MS0 run on barium strontium calcium telluride (BaSrCa2Te8) [P422] finished: energy of mixing from BaCaTe4 and SrCaTe4 in the P4/nbm structure = 1.886 meV/atom